Computed values

* HCO adsorbed on Rh(111) precovered with 3.0 PF3 per nm², 1.01 nm² cell: rev-vdW-DF2 q_Bader(ads) -0.36 e, ΔΦ (after minus before adsorption) -0.06 eV, maximum harmonic vibrational wavenumber of the adsorbate 2872 1/cm
* Ti(CH3)Cl3/H-covered γ-TiAl(110) (Al-terminated, 8.8 H/nm²), 1.37 nm² cell: rev-vdW-DF2 q_Bader(ads) -1.72 e, ΔΦ (after minus before adsorption) 0.55 eV, maximum harmonic vibrational wavenumber of the adsorbate 3003 1/cm
* HCO adsorbed on (211)-oriented iridium after prior adsorption of 1.6 C₅H₅ groups per nm², 1.82 nm² cell: rev-vdW-DF2 q_Bader(ads) -0.38 e, ΔΦ (after minus before adsorption) -0.03 eV, maximum harmonic vibrational wavenumber of the adsorbate 2875 1/cm
* fluorinated α-Al2O3(0001) (5.1 nm⁻² terminal F, 5.1 nm⁻² bridging F) with adsorbed ZrCl4, coverage 0.73 per nm², intact: r2SCAN+rVV10 total Bader charge summed over the adsorbate atoms, net of nuclear charge 0.03 e, VL shift upon adsorption -0.64 eV
* N2 on Mo(110) with 1.7 preadsorbed C6H6 per nm², 1.75 nm² cell: rev-vdW-DF2 q_Bader(ads) -1.49 e, ΔΦ (after minus before adsorption) 0.02 eV, maximum harmonic vibrational wavenumber of the adsorbate 1053 1/cm
* I adatom on Ru(0001) already carrying 5.9 Cl atoms/nm², 1.02 nm² cell: rev-vdW-DF2 q_Bader(ads) -0.08 e, ΔΦ (after minus before adsorption) 0.03 eV, maximum harmonic vibrational wavenumber of the adsorbate 136 1/cm
* Zr(NMe2)4 adsorbed on bare monoclinic HfO2(001), coverage 0.95 per nm², intact: r2SCAN+rVV10 (remark: partly dissociated, with a bond stretched by over 18%; the clean slab may have lower forms) total Bader charge summed over the adsorbate atoms, net of nuclear charge 0.17 e, VL shift upon adsorption -1.15 eV
* SiH3 adsorbed on Si-terminated tetragonal MoSi2(112) precovered with 4.0 PF3 per nm², 1.24 nm² cell: rev-vdW-DF2 (remark: the surface itself rearranges; the layer rearranges into a lower form than its reference; an adsorbed state may be short-lived; the layer has a lower arrangement that the search missed; the search may have missed a lower arrangement of the layer) q_Bader(ads) 0.11 e, ΔΦ (after minus before adsorption) -0.11 eV, maximum harmonic vibrational wavenumber of the adsorbate 2174 1/cm